Simulation summary

Crystal; Space group; Case; Functional; Remark; Result
In2Ga6Se7S; P3m1; +1% biaxial strain in the (0001) plane; PET-MAD-S 1.6+D3(BJ) (machine-learned potential); without LO-TO splitting; maximum zone-center phonon frequency (no LO-TO splitting) 315 1/cm
Ga2AlB2P5; R3m; -; r2SCAN meta-GGA; -; "ρ 3.390 g cm⁻³; average nearest-neighbor distance 2.139 angstrom; a 3.604 angstrom; cell length c 44.80 angstrom; mean first-shell distance at the P site 2.213 angstrom"
Al3PAs2; I-4m2; -; PBEsol+D3(BJ); -; softest optical mode frequency at q = 0 (negative if unstable) 84.75 1/cm
LaAgBi2; P4/nmm; -; r2SCAN+SOC; -; enthalpy of formation -0.67 eV per atom
Si5C3; Amm2; at 4 GPa; MACE-MPA-0 (machine-learned potential); -; atomic volume 12.2 Å³/atom
ordered Mg0.2Hg0.8S0.2Te0.8; I-4m2; (001) plane strained biaxially by +0.75%; GGA-PBEsol; without LO-TO splitting; maximum zone-center phonon frequency (no LO-TO splitting) 264 1/cm
Pb3CGe2; I-4m2; -; r2SCAN-L; -; N(E) within ~0.2 eV of E_F 0.312 states/eV per atom
InGa5P3As3; P3m1; -; r2SCAN+SOC; doubtful: it includes the strain energy of another functional's geometry; enthalpy of formation -0.43 eV per atom
Ru5Al2; R-3m; cell parameters taken from Fe5Al2; HSE06 hybrid DFT; -; calculated band gap 0.00 eV
NaCdCl3; Pm-3m; -; DFT-LDA; -; atomic volume 26.0 Å³/atom
AgGa2Zn5; C2/m; cell parameters taken from AgGa2Al5; GGA-PBEsol; -; calculated band gap 0.00 eV
CsAg2YCl6; R-3; -; rVV10; -; enthalpy of formation -1.67 eV per atom
SrO2; Immm; under 7.5 GPa; HSE06 hybrid DFT; -; calculated direct gap E_g,dir 4.503 eV
MgRu2Al3; P4/mmm; -; r2SCAN meta-GGA; -; atomic volume 14.7 Å³/atom
Zr2NbCo6Sn3; Immm; -; PBEsol+DMFT; -; "largest persistent d-electron local moment in the paramagnet 0.638 μ_B; largest instantaneous d-shell magnetic moment 1.695 μ_B; quasi-particle mass in units of the bare band mass 2.141"
BaSc2Y; P4/mmm; -; HSE03; -; calculated band gap 0.00 eV